Task: estimate the r²SCANh result for Cd3Zn3SeTe5 [P3m1] (uniaxial strain ∥ [0001]: +2%).
Answer: computed minimum direct band gap 1.184 eV

Task: estimate the HISS+SOC result for Ga5P4Sb [R3m] (at p = 6 GPa).
Answer: computed minimum direct band gap 0.798 eV

Task: estimate the HISS+SOC result for Pb3Zn2Se5 [R3m].
Answer: computed minimum direct band gap 1.246 eV

Q: What does SCAN0 give for Ga3AlAsSb3 [Pmm2] (-1.2% biaxial strain in the (100) plane)?
A: The computed minimum direct band gap is 1.785 eV.

Q: What does HSE06 give for strontium sulphate [I41/amd] (at the lattice parameters of CaSO4)?
A: The computed minimum direct band gap is 8.482 eV.

Q: What does HSE06 give for Cd2Hg2ZnS5 [R3m]?
A: The computed minimum direct band gap is 1.164 eV.

Q: What does GAM give for Al2SnTe [I-42d]?
A: The computed minimum direct band gap is 0.604 eV.

Task: estimate the HSE06 result for K3AuC4N4 [R3c] (remark: doubtful: the cell isn't fully relaxed).
Answer: computed minimum direct band gap 5.786 eV

Task: estimate the WC result for CuAu-ordered GaAlN2 (+2.25% [100]/[001] shear strain).
Answer: computed minimum direct band gap 2.838 eV

Task: estimate the EV93 result for BaSrGa4O8 [P-31m] (at the lattice parameters of BaSrAl4O8).
Answer: computed minimum direct band gap 3.716 eV

Task: estimate the M05-2X result for Na2Li2BaP2 [R-3m].
Answer: computed minimum direct band gap 3.672 eV

Q: What does HSE06 give for CaSnC4N4S4 [C2] (on the lattice of CaPbC4N4S4)?
A: The computed minimum direct band gap is 3.791 eV.